formula & system & method & remark & net s spin on the atom (in its PAW sphere) [electrons] & net p spin on the atom (in its PAW sphere) [electrons] & net d spin on the atom (in its PAW sphere) [electrons] \\
\hline
low-density non-crystalline InGaZnO$_4$ (mass density 5.53 g/cm³) & In atom (neighbours O at 2.03, 2.11, 2.21, 2.24 and 2.27 Å; nearest metal Ga at 2.91 Å; 4.86 Å from the defect) at an O vacancy (charge +1; the missing O was bonded to 1 In, 1 Ga and 1 Zn; nearest metals In at 2.3 Å, Zn at 2.3 Å, Ga at 2.6 Å, Zn at 3.2 Å and Zn at 3.4 Å) & r²SCAN & a learned potential made the glass; it may ionize in a larger cell & 0.003 & 0.001 & 0.000 \\